[r2SCAN+rVV10] a free-standing (100) film of 6 cation layers cut from antipolar orthorhombic (Pbca) ZrO2, indexed on a 10.1 × 5.3 × 5.1 Å cell, with 1 × (O replaced by 2 F) on each face per 27 Å² cell (remark: not checked against measurements): γ_surf (mean of both faces, relative to the crystal and free HF and H2O at 0 K) = 0.5 J/m2, E_form referenced to monoclinic P21/c bulk and free molecular HF and H2O at 0 K = 167.2 meV per cation, E_rel of the parent crystal (reference: bulk monoclinic P21/c) = 21.0 meV per cation, substitution energy per O replaced with 2 F, relative to the clean slab, with HF as reactant and H2O as by-product (negative if exothermic) = -2.661 eV, magnitude of the vacuum-level step across the film = 0.00 eV, change in ionization potential relative to the bare film (from the bulk VBM, averaged over both surfaces) = 1.23 eV
[one-shot HSE06 on r2SCAN+rVV10 orbitals and geometries] freestanding HfO2 membrane with (011) faces and 8 cation layers, derived from the polar oIII polymorph (Pca2_1), Ps along c, 1 × (F⁻ on the + face, H⁺ on the − face) adsorbed per cell of area 37 Å² (remark: not checked against measurements): γ_surf (mean of both faces, relative to the crystal and free HF at 0 K) = 1.0 J/m2, relative energy ΔE taking the bulk m-phase (P21/c) and isolated HF at 0 K as zero = 363.4 meV per cation, E_rel of the parent crystal (reference: bulk monoclinic P21/c) = 71.9 meV per cation
[PBEsol on r2SCAN+rVV10 geometries] a free-standing (110) film of 5 cation layers cut from polar orthorhombic (Pca21) Hf0.5Zr0.5O2, polar axis c, Hf and Zr in alternate planes, bare (remark: not checked against measurements): γ_surf (mean of both faces) = 1.7 J/m2, relative energy ΔE referenced to monoclinic P21/c bulk = 843.8 meV per cation, E_rel of the parent crystal (reference: bulk monoclinic P21/c) = 55.8 meV per cation, magnitude of the vacuum-level step across the film = 0.26 eV